r²SCAN+rVV10 and r²SCAN gives SnC₂O₄ (No. 15) a position of the strongest infrared absorption band of 1612 cm⁻¹, an IR intensity of the most intense mode of 1712 km/mol, a total IR intensity of 4617 km/mol and a highest polar LO phonon frequency of 1720 cm⁻¹.

r²SCAN+rVV10 and r²SCAN gives SrCa₄Se₅ (No. 12) a position of the strongest infrared absorption band of 180 cm⁻¹, an IR intensity of the most intense mode of 800 km/mol, a total IR intensity of 2778 km/mol and a highest polar LO phonon frequency of 260 cm⁻¹.

r²SCAN+U and HSE06 predicts that La₂AlVO₆ (No. 14) has a position of the strongest infrared absorption band of 340 cm⁻¹, an IR intensity of the most intense mode of 1282 km/mol, a total IR intensity of 10020 km/mol and a highest polar LO phonon frequency of 740 cm⁻¹.

DFT (r2SCAN) predicts that olivine-type NaYGeO₄ has a position of the strongest infrared absorption band of 645 cm⁻¹, an IR intensity of the most intense mode of 563 km/mol, a total IR intensity of 4153 km/mol and a highest polar LO phonon frequency of 854 cm⁻¹.

r²SCAN and HSE06 gives Gd₂SCl₄ (No. 15) a position of the strongest infrared absorption band of 218 cm⁻¹, an IR intensity of the most intense mode of 489 km/mol, a total IR intensity of 1933 km/mol and a highest polar LO phonon frequency of 326 cm⁻¹.

DFT (r2SCAN) gives marcasite FeS2 (Pnnm) a position of the strongest infrared absorption band of 406 cm⁻¹, an IR intensity of the most intense mode of 504 km/mol, a total IR intensity of 1225 km/mol and a highest polar LO phonon frequency of 456 cm⁻¹.

r²SCAN+U and HSE06 gives NH₄NaMnP₂O₇·3H₂O (No. 9) a position of the strongest infrared absorption band of 3533 cm⁻¹, an IR intensity of the most intense mode of 1429 km/mol, a total IR intensity of 19514 km/mol and a highest polar LO phonon frequency of 3613 cm⁻¹.

DFT (r2SCAN) predicts that NaLiB₄O₇ (No. 43) has a position of the strongest infrared absorption band of 976 cm⁻¹, an IR intensity of the most intense mode of 1326 km/mol, a total IR intensity of 10352 km/mol and a highest polar LO phonon frequency of 1492 cm⁻¹.